Q: What does a mean-field microkinetic model on optB88-vdW//rev-vdW-DF2 (worse than guessing on published processes) give for the Ru(acac)3–O3–H2 thermal ALD process for Ru on Ru(0001) (doses: 10 Pa for 2 s then 100 Pa for 10 s then 100 Pa for 10 s, with 5 s purges, acac: acetylacetonate) (remark: this model missed its lab check; the model has no sink for the precursor's carbon, so any that stays limits growth)?
A: The low-temperature edge of the ALD window for temperatures scanned from 50 to 400 °C is 175 °C.

Task: estimate the a mean-field microkinetic model on RPBE//rev-vdW-DF2 (worse than guessing on published processes) result for thermal ALD of Rh on Rh(111) from Rh(CH2CHCHCH2)Cp, then O2, then H2 (doses: 10 Pa for 2 s then 100 Pa for 10 s then 100 Pa for 10 s, with 5 s purges) (remark: this model missed its lab check; the precursor already loosens a ligand as it lands; the model has no sink for the precursor's carbon, so any that stays limits growth; the window has gaps).
Answer: low-temperature edge of the ALD window for temperatures scanned from 50 to 400 °C 50 °C